Simulation summary

Formula; Space group; Theory; Hole Fröhlich polaron binding energy [meV]; Fröhlich binding energy for electrons [meV]
wolframite-type GaTaO4; P2/c; r2SCAN; 297; 179
PbSbO2I; Cmcm; r2SCAN; 90; 52
Hf3ZrO8; P1; r2SCAN; 256; 257
zinc orthovanadate (Zn3V2O8); C2/c; r2SCAN; 241; 258
clinopyroxene MgGeO3; C2/c; r2SCAN; 321; 122
Cu2HgSiS4; Pmn21; r2SCAN; 24; 12
Ba4Te2SeS; P2/m; r2SCAN; 51; 42
wurtzite cadmium selenide; P63mc; r2SCAN; 27; 10
Cu2CaS2; P-3m1; r2SCAN; 33; 19
Pd3P2S8; P-3m1; r2SCAN; 18; 15
In2AsP; I-42d; r2SCAN; 9; 3
AlIn3P4; P-43m; r2SCAN; 17; 8
CdMgO2; R-3m; r2SCAN; 229; 84
CdMg2Te3; Cc; r2SCAN; 31; 14
β-aluminum titanate; -; r2SCAN; 229; 360
SnLaSbO6; P312; r2SCAN; 391; 124